{"compound": "Cd₇HgSe₈", "space_group": "No. 156", "method": "PET-OMat-S (machine-learned potential)", "bulk modulus K [GPa]": 44}
{"compound": "RuFeS₄", "space_group": "No. 10", "system": "under biaxial strain of +1.5% in the (010) plane, other dimensions fixed", "method": "GGA-PBEsol", "lowest optical phonon frequency at Γ (imaginary shown as negative) [cm^-1]": 177.7}
{"compound": "zinc blende ZnO", "method": "PBE+D3(BJ)", "unit-cell edge length a [Å]": 4.586, "density [g cm⁻³]": 5.605, "average distance from each atom to its closest neighbor [Å]": 1.986, "closest interatomic contact involving zinc [Å]": 1.986, "measured": "a = 4.47 Å (zinc-blende); ZnO (hexagonal (6mm), P63mc): density 5.68 g/cm³ (single crystal)"}
{"compound": "hexagonal-diamond germanium", "system": "(0001) biaxial strain, ε = +0.75%", "method": "SevenNet-l3i5 (machine-learned potential)", "E_strain [meV atom⁻¹]": 0.822, "average in-plane stress (tensile positive) [GPa]": 0.724}
{"compound": "CuAu-ordered Ga2PAs", "space_group": "P-4m2", "system": "+1% biaxial strain in the (001) plane", "method": "PET-OMAD-S (machine-learned potential)", "mean atomic volume [Å³ per atom]": 21.6}
{"compound": "ScInN₂", "space_group": "No. 166", "system": "(0001) biaxial strain, ε = +1.6%", "method": "GW (G₀W₀@PBE)", "theoretical E_g (direct) [eV]": 3.038}
{"compound": "zinc blende ZnSe", "space_group": "No. 216", "method": "HSE06@PBE", "theoretical E_g (direct) [eV]": 2.131, "measured": "band gap 2.58 eV (298 K)"}
{"compound": "In₃GaSb₄", "space_group": "No. 215", "method": "MACE-MPA-0 (machine-learned potential)", "lowest optical phonon frequency at Γ (imaginary shown as negative) [cm^-1]": 44.02}
{"compound": "Pt₂SeTe₃", "space_group": "No. 12", "method": "GGA-PBEsol", "mean atomic volume [Å³ per atom]": 23.2}
{"compound": "potassium lutetium tetrafluoride (KLuF₄)", "space_group": "No. 166", "method": "PBE0@PBE", "theoretical band gap [eV]": 10.35}
{"compound": "MgZnHf₂O₆", "space_group": "No. 146", "method": "r2SCAN+rVV10", "lowest optical phonon frequency at Γ (imaginary shown as negative) [cm^-1]": 119.4}
{"compound": "AuCrTe₂", "space_group": "No. 164", "system": "(11-20) biaxial strain, ε = -1%", "method": "GGA-PBE", "mean atomic volume [Å³ per atom]": 23.7}
{"compound": "CdCuO₂", "space_group": "No. 156", "method": "GGA-PBEsol", "mean atomic volume [Å³ per atom]": 13.5}
{"compound": "InGa₄AsSb₄", "space_group": "No. 160", "method": "vdW-DF-C09", "electronic DOS in a window of about ±0.2 eV centered on the Fermi energy [states/eV per atom]": 0.047}
{"compound": "ZrPtS₂Se₂", "system": "free-standing 2D crystal", "method": "HSE06@PBE", "remark": "doubtful", "electron affinity (EA) [eV]": 5.02}
{"compound": "PtAu", "space_group": "P4/mmm", "system": "+1% biaxial strain in the (110) plane, other dimensions held", "method": "GGA-PBEsol", "average distance from each atom to its closest neighbor [Å]": 2.826, "shortest Au nearest-neighbour distance [Å]": 2.826, "first-shell Au bond distance (max.) [Å]": 2.860}